Simulation summary

r²SCAN predicts that Sc4NiAg3 [#123] has an average Sc Bader charge of 1.52 e, an average Ni Bader charge of -1.67 e and an average Ag Bader charge of -1.47 e.
r²SCAN predicts that CoRh6Ir5 [#71] has an average Co Bader charge of 0.51 e, an average Rh Bader charge of 0.04 e and an average Ir Bader charge of -0.15 e.
r²SCAN gives Ca2AuAl7 [P4mm] an average Ca Bader charge of 1.38 e, an average Au Bader charge of -3.03 e and an average Al Bader charge of 0.04 e.
r²SCAN+rVV10 predicts that C2O5F2 [#92] has an average C Bader charge of 2.40 e, an average O Bader charge of -0.70 e and an average F Bader charge of -0.65 e.
r²SCAN predicts that K4HgF6 [#167] has an average K Bader charge of 0.89 e, an average Hg Bader charge of 1.22 e and an average F Bader charge of -0.80 e.
r²SCAN gives Sc4S3 [Cmmm] an average Sc Bader charge of 1.32 e and an average S Bader charge of -1.76 e.
r²SCAN+rVV10 predicts that La4GeSbN [Cmcm] has an average La Bader charge of 1.40 e, an average Ge Bader charge of -2.00 e, an average Sb Bader charge of -1.83 e and an average N Bader charge of -1.78 e.
r²SCAN predicts that HfSb [#63] has an average Hf Bader charge of 1.24 e and an average Sb Bader charge of -1.24 e.
r²SCAN predicts that MgRhZn6 [P6/mmm] has an average Mg Bader charge of 1.60 e, an average Rh Bader charge of -0.92 e and an average Zn Bader charge of -0.11 e.
r²SCAN+rVV10 predicts that C15H20N4 [C2/m] has an average C Bader charge of 0.07 e, an average H Bader charge of 0.03 e and an average N Bader charge of -0.40 e.
r²SCAN+rVV10 gives BaAgSe2 [#123] an average Ag Bader charge of 0.34 e, an average Ba Bader charge of 1.47 e and an average Se Bader charge of -0.90 e.
r²SCAN+rVV10 predicts that LaSnSb2 [#123] has an average La Bader charge of 1.47 e, an average Sn Bader charge of -0.08 e and an average Sb Bader charge of -0.69 e.